Computed values

| Crystal | Space group | Theory | Site magnetic moment (max.) [Bohr magnetons] | μ_0M_s [T] | Modulus of the electron spin polarization P(EF) [%] | FM stabilisation energy against the most favourable competing order [meV per magnetic atom] |
|---|---|---|---|---|---|---|
| Ba2Gd5Te7 | I4/mmm | r²SCAN | 7.16 | 0.00 | 0.00 | -45 |